DFT results

[r²SCAN] oxygen vacancy close to the interface between amorphous SiO2 and (-201) β-Ga2O3, 1.7 Å into the β-Ga2O3 from interface 2, at a site bonded to 3 Ga, Fermi level at the VBM of β-Ga2O3, against O2 molecules (remark: one site in one model; a nearby site is lower; a lower state of another sort isn't counted; not converged with the cell's size; not checked against measurements): formation energy (charge +2) = -0.05 eV
[RPBE//r2SCAN+rVV10] clean Ge(001)-2×1, reaction Pb (adatom) + Ge (top layer) → Pb (top layer) + Ge (adatom) (an adatom's exchange into the top layer), 2.56 nm² cell (remark: not checked against measurements): activation barrier = 1.23 eV, reverse barrier = 0.99 eV